| compound | symmetry | system | theory | remark | result |
|---|---|---|---|---|---|
| Cu4Al3 | C2/m | - | PBEsol | - | density of states within about 0.2 eV of the Fermi level 0.254 states/eV per atom |
| TaN | - | (10-10) film, about 7 Å thick, with V for the outermost Ta | r2SCAN+SOC | - | density of states within about 0.2 eV of the Fermi level 0.489 states/eV per atom |
| Ti₂MnCo | P4/mmm | - | PBE | doubtful | density of states within about 0.2 eV of the Fermi level 0.469 states/eV per atom; spin polarisation near the Fermi level 12.36 % |
| δ′-Ti2N | I41/amd | (001) surface, 4.4 Å film | PBEsol | - | density of states within about 0.2 eV of the Fermi level 0.556 states/eV per atom |
| rock-salt ZrN | Fm-3m | (001) surface, 20.5 Å film | optB86b-vdW | - | density of states within about 0.2 eV of the Fermi level 0.352 states/eV per atom |
| ordered Ta₀.₅Nb₀.₅C | R3̄m | - | WC | - | density of states within about 0.2 eV of the Fermi level 0.343 states/eV per atom; mean Fermi velocity 7.345 10⁵ m/s |
| YNi₂B₂C(100) | I4/mmm | 3.5 Å thick film | RPBE | - | density of states within about 0.2 eV of the Fermi level 0.563 states/eV per atom |
| ordered MnSi₀.₅Ge₀.₅(100) | P2₁ | 4.6 Å thick film | PBE | - | density of states within about 0.2 eV of the Fermi level 0.661 states/eV per atom; spin polarisation near the Fermi level -10.81 %; largest spin moment on one atom 2.765 μB |